Computed values

We ran PET-OMAD-S (machine-learned potential) on InGaPAs (space group P3m1) (+0.8% biaxial strain in the (10-10) plane) (remark: without LO-TO splitting) and found that its top zone-centre optical mode is 343 1/cm. We ran HSE06 on BaAu2 (space group P6/mmm) (remark: without LO-TO splitting) and found that its top zone-centre optical mode is 101 1/cm. When Li4CaSb2 (space group R-3m) is calculated with PBEsol (remark: without LO-TO splitting), the top zone-centre optical mode is 404 1/cm. We ran r²SCAN on Ga2Se3 (space group I41md) (+2.4% biaxial strain in the (001) plane, other dimensions held) (remark: without LO-TO splitting) and found that its top zone-centre optical mode is 294 1/cm.